Simulation summary

Ni2Pt2W in C2/m | HSE06 | elastic Debye temperature θ_D 353.1 K